Computed values

| crystal | case | theory | shortest bond from adsorbate N to surface Mo [angstrom] |
|---|---|---|---|
| 1,2,4-triazole adsorbed on Mo(110), with half a layer of O in threefold hollows (2×1) | non-dissociative adsorption, θ = 0.89 nm⁻² | rev-vdW-DF2 | 2.27 |